DFT results

amorphous GaZnO_x (Ga/Zn = 1/1), Zn atom (bonded to 4 O; 2.80 Å from the defect) at an O vacancy (charge +2; the missing O was bonded to 1 Ga and 3 Zn; nearest metals Ga at 2.2 Å, Zn at 2.7 Å, Zn at 2.8 Å, Zn at 2.8 Å and Zn at 3.1 Å) by LAK on r2SCAN geometries (remark: such values missed their lab check; a learned potential made the glass; includes a lasting rearrangement of the glass) -> quadrupole coupling C_Q of ⁶⁷Zn -13.1 MHz
amorphous In-Ga-Zn oxide (In:Ga:Zn = 1:1:2), Zn atom (bonded to 5 O; 3.27 Å from the defect) at an O vacancy with one H 3.1 Å away (charge -1; as H on metal; the missing O was bonded to 2 Ga and 1 Zn; the metals nearest to the vacant site are In at 1.8 Å, Zn at 2.1 Å, Ga at 2.7 Å, In at 3.0 Å and Ga at 3.1 Å) by HSE06 on r2SCAN geometries (remark: such values missed their lab check; a learned potential made the glass; it may ionize in a larger cell; metals trap two of the electrons, and in HSE06 such forms are almost never as stable as charge +1) -> quadrupole coupling C_Q of ⁶⁷Zn -23.6 MHz
amorphous GaZnO_x (Ga/Zn = 2/1), Zn atom (bonded to 3 O; to 4 O without the defect; 2.70 Å from the defect) at an O vacancy with one H 2.0 Å away (charge -1; as H on metal; the missing O was bonded to 2 Ga and 2 Zn; the metals nearest to the vacant site are Ga at 1.5 Å, Zn at 1.6 Å, Ga at 2.0 Å, Zn at 2.7 Å and Zn at 2.8 Å) by DFT-r2SCAN (remark: such values missed their lab check; a learned potential made the glass; metals trap two of the electrons) -> quadrupole coupling C_Q of ⁶⁷Zn 55.4 MHz, field-gradient asymmetry η 0.23
amorphous InZnO_x (In/Zn = 1/3), Zn atom (bonded to 4 O at 1.89 to 2.00 Å), melt-quench model no. 5, without defects by DFT-r2SCAN (remark: such values missed their lab check; a learned potential made the glass) -> quadrupole coupling C_Q of ⁶⁷Zn -21.8 MHz, field-gradient asymmetry η 0.40
amorphous InZnO_x (In/Zn = 1/5), Zn atom (bonded to 4 O at 1.93 to 2.12 Å), melt-quench model no. 4, without defects by HSE06 on r2SCAN geometries (remark: such values missed their lab check; a learned potential made the glass) -> quadrupole coupling C_Q of ⁶⁷Zn 21.9 MHz
amorphous InZnO_x (In/Zn = 5/1), Zn atom (bonded to 4 O at 1.97 to 2.09 Å), melt-quench model no. 3, without defects by HSE06 on r2SCAN geometries (remark: such values missed their lab check; a learned potential made the glass) -> quadrupole coupling C_Q of ⁶⁷Zn -22.9 MHz
amorphous GaZnO_x (Ga/Zn = 1/2), Zn atom (bonded to 4 O; 3.07 Å from the defect) at an O vacancy holding one H (charge +1; as H on metal; the missing O was bonded to 1 Ga and 3 Zn; nearest metals Ga at 1.8 Å, Zn at 2.0 Å, Zn at 2.3 Å, Zn at 3.1 Å and Ga at 3.4 Å) by DFT-r2SCAN (remark: such values missed their lab check; a learned potential made the glass; includes a lasting rearrangement of the glass) -> quadrupole coupling C_Q of ⁶⁷Zn 11.7 MHz, field-gradient asymmetry η 0.71
amorphous GaZnO_x (Ga/Zn = 1/5), Zn atom (bonded to 4 O; 3.65 Å from the defect) at an O vacancy (charge +2; the missing O was bonded to 1 Ga and 3 Zn; nearest metals Zn at 2.2 Å, Zn at 2.4 Å, Zn at 2.8 Å, Ga at 2.9 Å and Ga at 3.1 Å) by LAK on r2SCAN geometries (remark: such values missed their lab check; a learned potential made the glass; includes a lasting rearrangement of the glass) -> quadrupole coupling C_Q of ⁶⁷Zn 10.5 MHz